DFT results

Crystal  Space group  System  Method  Remark  Result
GaAs  -  Sn(Ga)-N(As), charge 0, C3v symmetry, local vibrational mode: the 2nd highest of 2  r²SCAN  less sure, as it changed much with one k-point; may lie within the host's longitudinal optical band  harmonic wavenumber 297 cm^-1; harmonic wavenumber after ¹⁴N → ¹⁵N isotopic substitution at the defect N atom 291 cm^-1
near-interface Ge vacancy in SiO2/Si0.75Ge0.25(110) (Si0.75Ge0.25 pseudomorphic to Si)  -  2.9 Å into the Si0.75Ge0.25 from interface 1, at a site bonded to 1 Ge + 3 Si  r²SCAN  one site in one model; one charge is only metastable; the same calculation in HSE06 missed its lab check  E(-1/-2) − EV, with EV of Si0.75Ge0.25 0.56 eV
the aqueous reaction HF + GeF3(NH2) → NH3 + GeF4  -  undissociated molecules at 1 mol/L in pure water, no explicit solvent  ωB97M-V/C-PCM//B3LYP-D4  checked against only a few measurements  ΔrG(25 °C) 1.7 kJ mol⁻¹
Zr(CH3O)(MeCp)2(CH3) adsorbed on Si-terminated ZrSi2(021) (axes c < a < b)  -  -  rev-vdW-DF2  -  ΔZPE of adsorption 0.05 eV; net atoms-in-molecules (AIM) charge of the adsorbate -0.05 e; ΔΦ (after minus before adsorption) at one adsorbate per 1.53 nm² -1.80 eV; highest unscaled harmonic adsorbate frequency ω_max 3149 cm^-1
additional titanium atom in the amorphous HfO2 matrix  -  charge +4, mean over cells  r²SCAN  a learned potential made the glass  Bader atomic charge of Ti at the migration starting point 2.29 e; total magnetization at the starting point of the migration path 0.0 μB; shortest interatomic distance to Ti in the initial state of migration 1.80 Å; elastic strain energy of the glass network at the start of migration 7.78 eV
gas-phase dissociative ionization e⁻ + MnCp(CO)(N2) → Mn(CO)(N2)⁺ + Cp + 2 e⁻  -  -  B2GP-PLYP-D3(BJ)//ωB97X-D3(BJ)  not checked against measurements; a ground state's spin is unsure; spin-contaminated  Eth (thermochemical, 0 K) 9.56 eV
reaction Ir(acac)3* + H* → Ir(acac)2* + Hacac* on Ir(211) precovered with 5.5 H per nm²  -  1.82 nm² cell, Hacac: acetylacetone (enol), acac: acetylacetonate  harmonic transition-state theory on rev-vdW-DF2  this method missed its lab check on clean surfaces' barriers; the barrier may be too high, as the path starts above the reactants' lowest state; the path may rise further; only an estimate, as no saddle converged; may be too fast, as any rise to the separated fragments isn't counted  log10(kf/s⁻¹) at 200 °C, per site at unit coverages -12.1; log10(kf/s⁻¹) at 300 °C, per site at unit coverages -8.0; log10(kf/s⁻¹) at 400 °C, per site at unit coverages -5.1
bare Rh(111)  -  band of the antisymmetric Ru-C stretch of CH bonded to two C and Ru (mixed with the skeletal bend at CH bonded to two C and Ru; 2 modes per cell) at the reacting site after the step RuCp2 → Ru(C5H5)* + C5H5*, 1.0 nm² cell  PBEsol  the product may have lower forms  mean length of the bonds involved in the stretch 2.218 Å
antimonselite (Sb2Se3)  -  N(i)  DD-RSH-CAM  -  dNN(N–Se) at q = +3 1.85 Å; dNN(N–Se) at q = +1 1.83 Å; dNN(N–Se) at q = -1 1.86 Å; dNN(N–Sb) at q = -3 2.03 Å
α-cristobalite SiO2(101) with 4.9 single silanols per nm²  -  band of the bend of CH bonded to two C and Ru (mixed with the C-C stretch of CH bonded to two C and Ru; the 4th highest in wavenumber of 5 such; 2 modes per cell) at the reacting site before the step O-Ru(C5H5)* + HCOOH → O-Ru(O2CH)* + CpH (earlier: RuCp2 binds at O-H and loses Cp as CpH), 1.6 nm² cell  rev-vdW-DF2  such values missed their lab check in r2SCAN+rVV10  intensity-weighted mean harmonic frequency 968 cm^-1
a-InZnO (In:Zn = 2:1)  -  O atom (bonded to 3 In; 2.98 Å from the defect) at interstitial H (charge +1; as a hydroxyl; nearest metals In at 2.6 Å, Zn at 2.6 Å, In at 2.7 Å, In at 2.7 Å and In at 3.0 Å)  r²SCAN  not checked against measurements; a learned potential made the glass; includes a lasting rearrangement of the glass; without the cell's charged background, about 0.2 eV higher per unit of positive charge; with the core hole its sign may differ  initial-state chemical shift of the O 1s binding energy from its mean in the defect-free film -0.14 eV; initial-state O 1s core-level shift (CLS) from the same atom's binding energy in the pristine structure 0.05 eV
the reaction Si2H6* + I* → SiH3SiH2* + HI* on Si-terminated NbSi2(10-12) precovered with 5.2 I per nm²  -  1.53 nm² cell  r2SCAN+rVV10//rev-vdW-DF2  not checked against measurements; the surface itself rearranges; an adsorbed state may be short-lived; the layer rearranges into a higher form than its reference, and a lower one may exist  ΔE of reaction with adsorbates at infinite separation 0.51 eV
rutile SnO2  -  H(i)-Zn(Sn), charge 0, spin 1/2, about C1 symmetry, nucleus: Sn with 6 O at 2.05 to 2.08 Å, 4.85 Å from the atom with the most spin  r2SCAN on HSE06 geometries  -  integrated spin magnetization in the atom's Voronoi volume 0.000 electrons
Sn at the Σ5 (310)[001] symmetric tilt grain boundary in bcc W  -  substituting for W, 1.26 solute atoms per nm²  LAK + Landauer transport  the same calculation in r2SCAN missed its lab check on pure metals' clean boundaries; may not be converged  solute contribution to the specific grain boundary resistance 0.3 fΩ m²; resistance-area product 1.59 fΩ m²; electron reflection coefficient R (mean) 54.9 %; Landauer conductance per unit area 0.3453 ×10¹⁵ S/m²
β-Si3N4  P6_3/m  Zn(i), neutral, 1e20 defects/cm³, averaged over directions  HSE06 (partly with r2SCAN force constants) + T-matrix and Boltzmann transport  the same calculation in r2SCAN missed its lab check; this method makes the pure crystal's conductivity far too high; rough, as an atom is too loosely held to be harmonic  thermal resistivity increment ΔW (300 K) 3.7 m K/kW
hydroxylated hexagonal La2O3(0001) surface at a coverage of 10.0 OH nm⁻²  -  surface O atom (bonded to 2 La, and to Ta of the adsorbate; 0.2 Å above the adsorbate-free surface's top heavy atom) beside the adsorbed product of the step O-H* + TaCl5 → O-TaCl4* + HCl, coverage 0.83 per nm²  HSE06 ΔSCF on r2SCAN+rVV10 geometries  its lab check passed, but had no case like this; one of several forms of this termination; the surface is metastable, as it has a lower form; the product may have lower forms; a little less sure, as it converged slowly  O 1s core-level binding energy (CLBE, from the surface's pre-adsorption vacuum level, aligned to one measured peak) 535.73 eV
Co(CO)4 on Co/Si-terminated CoSi(100) in the presence of preadsorbed hydrogen (12.8 × 10¹⁴ atoms/cm²)  -  1.17 nm² cell  RPBE//rev-vdW-DF2  the same calculation in rev-vdW-DF2 missed its lab check on clean surfaces; the layer rearranges into a higher form than its reference, and a lower one may exist; it may split as it lands  ΔE_ads (negative for stable adsorption) 0.11 eV
RuSi  Pm-3m  In migration by the vacancy mechanism, on Si's site, paired with a vacancy of Si, rich limits set by the pure elements or spontaneous vacancies, ignoring other compounds  RPBE on r2SCAN geometries  the same calculation in r2SCAN missed its lab check; diffusion in real samples may be far faster  Ea for diffusion, equilibrium cv, Ru-rich 1.92 eV; Ea for diffusion, equilibrium cv, Si-rich 2.39 eV
4H-SiC  -  v(C)-Si(C), on the hexagonal site of C and the quasi-cubic site of C, net spin 1 μB at charge +1 and 0 μB at charge 0, in a metastable form at charge +1  DD-r2SCAN  -  (0/1+) donor level above the valence band 1.48 eV; (0/1+) donor level below the conduction band 2.03 eV
(110) facet of α-PdCl2  -  reaction Pd* + 2 Cl* + CF3COOH(g) → Pd vacancy + PdCl(CF3COO)(g) + HCl(g) at a top Pd atom (originally bonded to 4 Cl), 1.55 nm² cell  RPBE//r2SCAN+rVV10  r2SCAN+rVV10 missed its lab check on which materials etch  overall reaction energy, normalized per atom removed 2.62 eV
Ni(iPr-dad) adsorbed on Al-terminated NiAl(100)  -  iPr-dad: 1,4-diisopropyl-1,4-diazabutadiene  optB88-vdW//rev-vdW-DF2  the same calculation in rev-vdW-DF2 missed its lab check  formation energy referenced to solid Ni and gas-phase CH4, NH3 and H2 4.03 eV
a-InGaZnO (In:Ga:Zn = 1:4:1)  -  Ga atom (bonded to 5 O; 3.88 Å from the defect) at interstitial H (charge -1; as H on metal; nearest metals Ga at 1.7 Å, Zn at 1.8 Å, Ga at 2.8 Å, Ga at 3.0 Å and Ga at 3.1 Å)  HSE06 on r2SCAN geometries  such values missed their lab check; a learned potential made the glass; usually not the lowest form at this charge  quadrupole interaction constant C_Q of the ⁷¹Ga nucleus -18.4 MHz
clean MgO(100)  -  ordered monolayer of the phosphonic acid C4H11O3P (R-PO(OH)2 → RPO3H* + H*, R = butyl, H* on a surface anion), 4.55 molecules per nm², 2 per cell  optB88-vdW on rev-vdW-DF2 geometries  this kind of calculation missed its lab check; such changes were mostly too negative; protons moved, so the layer isn't quite the equation's product; the molecules pull a cation off the surface, and may etch it  ΔΦ (vacuum level shift, no band bending) -0.68 eV
shorted capacitor of wurtzite Al0.67Sc0.33N (0001) on Mo(110) and under Ti-ended TiN(111)  -  8 cation planes thick, ordered alloy with zigzag chains of the rarer cation, bcc Mo and rock-salt TiN strained to fit the film, abrupt single-domain model, at the bottom electrode  RPBE on r2SCAN+rVV10 geometries  the same calculation in r2SCAN+rVV10 missed its lab check; the top electrode is strained by up to 5.6%; includes any change in the interface's bonding  Φn(P away from electrode) − Φn(P toward electrode) -0.32 eV